Computed values

SnSTe (Imma), $\mathrm{V_{Sn}}^{0}$ defect (6-fold site), 36-atom supercell, elemental reference states / WC (remark: doubtful: it includes the strain energy of another functional's geometry) / E$_f$: 2.45 eV
In$_8$P$_4$As$_3$Sb (Cm), $\mathrm{V_{In}}^{0}$ defect (site 6 of 8), 32-atom supercell, elemental reference states / PET-OMAD-S (machine-learned potential) / E$_f$: 3.28 eV
Al$_3$Cu$_2$Ru (P4/mmm), $\mathrm{C_{i}}^{0}$ defect, 24-atom supercell, elemental reference states / r²SCAN / E$_f$: 2.95 eV
AlIn$_3$P$_3$As (Cm), $\mathrm{V_{As}}^{0}$ defect (site 2 of 2), 32-atom supercell, elemental reference states / PET-OMat-S (machine-learned potential) / E$_f$: 2.70 eV